Calculated properties

Task: estimate the PBEsol result for AlGa4La3O14Sn in P3.
Answer: energy relative to the composition-weighted average of La3Ga5SnO14 and La3Al5SnO14 in their P321 forms 0.374 meV/atom